compound  symmetry  system  functional  remark  result
intermetallic PtAuAg2  R3m  -  SOGGA  doubtful: it includes the strain energy of another functional's geometry  formation energy per atom 0.0 eV per atom
Mg3Zn3S2Te4  Cm  -  PBEsol  doubtful  average ε_∞ 6.652; long-wavelength index of refraction (isotropic average) 2.579
In5GaP6 (indium gallium phosphide)  C222  -  r²SCAN  without LO-TO splitting  ω_max(Γ) 348 cm-1
CdZn5SSe5  Cm  +2.4% shear strain between [001] and [010]  PBEsol  doubtful  static k value 10
KZnAs (potassium zinc arsenide)  P-6m2  -  r2SCANh  -  calculated bandgap 1.2 eV
Pb6HgSTe6  R3m  -  MACE-MPA-0 (machine-learned potential)  -  atomic volume 33 Å³ per atom
Mg2Zn3SSe4  R3m  -  PBEsol  -  softest optical mode frequency at q = 0 (negative if unstable) 34.01 cm-1
Ba2LaNbO6  I4/m  +0.8% uniaxial strain along [100]  r²SCAN  -  strain energy 0.406 meV atom⁻¹; uniaxial stress (tension positive) 1.000 GPa